{"formula": "AuPt3Mg4Sb4", "sg": "P-43m", "xc": "r2SCAN", "Debye characteristic temperature from elastic data [K]": 254.1}
{"formula": "GaSnCsF6", "sg": "P1", "xc": "PBEsol", "Debye characteristic temperature from elastic data [K]": 190.6}
{"formula": "Zn6CdS7", "sg": "R3m", "xc": "PBEsol", "Debye characteristic temperature from elastic data [K]": 328.2}
{"formula": "ordered Sn0.25Ge0.75Se2", "sg": "P-4", "xc": "PBEsol", "Debye characteristic temperature from elastic data [K]": 156.6}
{"formula": "CuRu2W", "sg": "Cmcm", "xc": "PBEsol", "Debye characteristic temperature from elastic data [K]": 382.9}
{"formula": "ordered GaP0.8As0.2", "sg": "Imm2", "xc": "GFN1-xTB (tight binding)", "Debye characteristic temperature from elastic data [K]": 357.6}
{"formula": "OsCs2O2F4", "sg": "C2/m", "xc": "SevenNet-l3i5 (machine-learned potential)", "Debye characteristic temperature from elastic data [K]": 148.0}
{"formula": "AlAuLa", "sg": "Imm2", "xc": "PET-OMat-S (machine-learned potential)", "Debye characteristic temperature from elastic data [K]": 216.2}
{"formula": "In2Rh", "sg": "P4/mmm", "xc": "BEEF-vdW", "Debye characteristic temperature from elastic data [K]": 252.6}
{"formula": "NaLiPd3O4", "sg": "Imm2", "xc": "MACE-MPA-0 (machine-learned potential)", "Debye characteristic temperature from elastic data [K]": 333.5}
{"formula": "Hf2B3C", "sg": "Imm2", "xc": "PBEsol", "Debye characteristic temperature from elastic data [K]": 631.6}
{"formula": "NiTa", "sg": "P4/mmm", "xc": "PBEsol", "Debye characteristic temperature from elastic data [K]": 285.7}